First-principles data

Compound; Space group; Case; Functional; Result
Co2Pt3Ni4; C2/m, no. 12; neutral platinum-site vacancy (VPt) (next to 3 Co, 7 Ni and 2 Pt), supercell of 36 atoms; GAM; "density of states within about 0.4 eV of the Fermi energy 1.188 states/eV per atom; near-E_F spin polarization -73.76 %; net μ_spin per cell 31.79 Bohr magnetons; highest spin moment of any atom 2.049 Bohr magnetons"
Sr2AuGe3; Fmmm; neutral Au vacancy, 24-atom cell; optB88-vdW; density of states within about 0.4 eV of the Fermi energy 0.305 states/eV per atom
HfNb2C3; P-3m1; Mo substituting for Nb, 1 in 8; vdW-DF3-opt1; density of states within about 0.4 eV of the Fermi energy 0.307 states/eV per atom
Hf2TaNbGe2; Immm, no. 71; -; DFT-HSE06; density of states within about 0.4 eV of the Fermi energy 0.350 states/eV per atom
TiCuAl; I4mm, no. 107; silver substituting for copper (AgCu), sublattice concentration 1/9; DFT-HSE06; density of states within about 0.4 eV of the Fermi energy 0.457 states/eV per atom
TaNb2WS8; R3m, no. 160; neutral tantalum antisite on the niobium site (TaNb) (site 2 of 2), supercell of 36 atoms; rVV10; density of states within about 0.4 eV of the Fermi energy 0.533 states/eV per atom
RbCuTe3; C2/c; Pd substituting for Cu, 1 in 6; DFT-r2SCAN; density of states within about 0.4 eV of the Fermi energy 0.355 states/eV per atom
TaPt2Ni; Pmmn; -; HISS; density of states within about 0.4 eV of the Fermi energy 0.328 states/eV per atom
Ge2SbSe3; P-1, no. 2; -; rVV10; density of states within about 0.4 eV of the Fermi energy 0.239 states/eV per atom
TiCoAs; Pnma, no. 62; -; DFT-PBEsol; "density of states within about 0.4 eV of the Fermi energy 0.567 states/eV per atom; arithmetic mean of the Voigt and Reuss shear moduli 106.6 GPa; E_Hill 271.3 GPa; Poisson's ratio (Hill) 0.273; v_L (polycrystal) 6.659 km s⁻¹; S-wave velocity of the polycrystalline material 3.720 km s⁻¹"
Cu3AsS4; P-43m, no. 215; phosphorus substituting for copper (PCu), sublattice concentration 1/12; rev-vdW-DF2; density of states within about 0.4 eV of the Fermi energy 0.352 states/eV per atom
Au2AgAl; P4/mmm, no. 123; -; AM05; density of states within about 0.4 eV of the Fermi energy 0.289 states/eV per atom
MnCoAl2; Fm-3m; neutral Co vacancy, 32-atom cell; DFT-PBEsol; "density of states within about 0.4 eV of the Fermi energy 1.063 states/eV per atom; near-E_F spin polarization -66.41 %; net μ_spin per cell 13.26 Bohr magnetons; highest spin moment of any atom 1.615 Bohr magnetons"
Ni2In3; P-3m1, no. 164; tantalum substituting for nickel (TaNi), sublattice concentration 1/12; DFT-r2SCAN; density of states within about 0.4 eV of the Fermi energy 0.390 states/eV per atom
NbAgGa2; P4/mmm, no. 123; germanium substituting for gallium (GeGa), sublattice concentration 1/16; SOGGA; density of states within about 0.4 eV of the Fermi energy 0.377 states/eV per atom
Cu3AgBr2Cl6; Cm, no. 8; -; optB88-vdW; "density of states within about 0.4 eV of the Fermi energy 0.768 states/eV per atom; highest spin moment of any atom 0.000 Bohr magnetons"
Li2OsCl6; R-3, no. 148; -; OFR2; "density of states within about 0.4 eV of the Fermi energy 0.429 states/eV per atom; near-E_F spin polarization -92.88 %; highest spin moment of any atom 1.422 Bohr magnetons"
MoAs2; C2/m, no. 12; calcium substituting for molybdenum (CaMo), sublattice concentration 1/12; DFT-r2SCAN; density of states within about 0.4 eV of the Fermi energy 0.365 states/eV per atom
CoPtGe2; P2_1/m, no. 11; gold substituting for cobalt (AuCo), sublattice concentration 1/8; DFT-PBEsol; density of states within about 0.4 eV of the Fermi energy 0.331 states/eV per atom
Nb3Au2; I4/mmm, no. 139; -; SCAN; density of states within about 0.4 eV of the Fermi energy 0.621 states/eV per atom
NbPtPd4; Cmmm, no. 65; -; r2SCAN+rVV10+SOC; density of states within about 0.4 eV of the Fermi energy 0.643 states/eV per atom
Fe4S2TeSe; P4mm, no. 99; -; r2SCAN+D3(BJ); "density of states within about 0.4 eV of the Fermi energy 0.661 states/eV per atom; alloy formation enthalpy from the P4mm parent compounds Fe2SSe and Fe2STe 0.629 meV per atom"
body-centered tetragonal In; -; -; AM05; density of states within about 0.4 eV of the Fermi energy 0.488 states/eV per atom
Y2Pt2In3; C2/m, no. 12; -; MVS; density of states within about 0.4 eV of the Fermi energy 0.582 states/eV per atom